crystal  case  theory  remark  result
interstitial Co in amorphous SiO2  charge +1 e, most stable site in each amorphous cell, cell-averaged  r²SCAN  this method missed its lab check; a learned potential made the glass  distance between Co and the closest atom 2.08 Å
dried amorphous SiO2 surface with strained, exposed Si and a free OH density of 1.4 nm⁻²  surface O atom (bonded to H and Si, and to Al of the adsorbate; 0.4 Å below the adsorbate-free surface's top heavy atom) beside intact adsorbed AlMe2(OiPr), adsorbed at an areal density of 0.69/nm²  r2SCAN on r2SCAN+rVV10 geometries  one small patch, and a learned potential made the glass; the surface is metastable, as it has a lower form; at best metastable, as a reacted form is lower  Bader atomic charge q(O) in the electronic ground state -1.51 e; Bader atomic charge q(O) in the core-hole final state, hole charge counted -0.91 e
the gas-phase abstraction RhH(CO)4 + H → Rh(CO)4 + H2  -  transition-state theory with Eckart tunneling on PBE0-D3(BJ)//ωB97X-D3(BJ)  not checked against measurements  log10 k_HPL at 100 °C (k in cm³/molecule/s) -10.0; log10 k_HPL at 200 °C (k in cm³/molecule/s) -10.1; log10 k_HPL at 300 °C (k in cm³/molecule/s) -10.1; log10 k_HPL at 400 °C (k in cm³/molecule/s) -10.0
CH3CH(CH3)OH* -> CH3CH(CH3)O* + H* on γ-TiAl(110) with Al termination  -  optB88-vdW//rev-vdW-DF2  not checked against measurements  reaction energy with each species adsorbed separately -1.29 eV